InGaZnO4 with an amorphous structure, O atom (bonded to 3 Ga; to 1 In and 2 Ga without the defect; 3.24 Å from the defect) at interstitial H (charge -1; as a hydroxyl; nearest metals In at 2.6 Å, Zn at 2.6 Å, Ga at 2.7 Å, Ga at 2.8 Å and In at 3.0 Å)
functional: HSE06 on r2SCAN geometries
remark: such values missed their lab check; a learned potential made the glass; metals trap two of the electrons, and in HSE06 such forms are almost never as stable as charge +1; includes a lasting rearrangement of the glass
¹⁷O quadrupole coupling C_Q (eQV_zz/h): 5.40 MHz